Computed values

formula, system, functional, remark, result
amorphous Al2O3 surface bearing 7.2 OH groups per nm², "reaction [C6H13S]* + Mo(CO)6 → [C6H13S]Mo(CO)5* + CO at a full inhibitor layer of hexanethiol (bound by HexSH + OH* → C6H13S* + H2O; 4.5 per nm²), less one molecule per cell,, slab cell with a surface area of 1.11 nm²", r2SCAN+rVV10, one patch of a glass that a learned potential made; the slab has a lower form, d(Mo–S) of the reacting pair at the TS 3.30 Å; d(Mo–C) of the reacting pair at the TS 2.80 Å
amorphous Si3N4 with 4.3 NH2 and 4.3 NH per nm², "reaction [C6H5S]* + Mo(CO)6 → [C6H5S]Mo(CO)5* + CO at a full inhibitor layer of benzenethiol (bound by PhSH + NH2* → C6H5S* + NH3; 3.4 per nm²), 1.16 nm² cell", r2SCAN+rVV10, an unconfirmed saddle; one patch of a glass that a learned potential made; the slab has a lower form, d(Mo–S) of the reacting pair at the TS 4.00 Å; d(Mo–C) of the reacting pair at the TS 2.75 Å
"clean, unfunctionalized surface of amorphous HfO2", "reaction [C4H9S]* + MoO2Cl2 → Cl* + [C4H9S]MoO2Cl at a full inhibitor layer of butanethiol (bound by BuSH → C4H9S* + H*; 0.8 per nm²), slab cell with a surface area of 1.19 nm²", r2SCAN+rVV10, an unconfirmed saddle; one patch of a glass that a learned potential made, d(Mo–S) of the reacting pair at the TS 2.28 Å; d(Cl–Hf) of the reacting pair at the TS 2.48 Å; d(Mo–Cl) of the reacting pair at the TS 3.39 Å; d(S–Hf) of the reacting pair at the TS 4.01 Å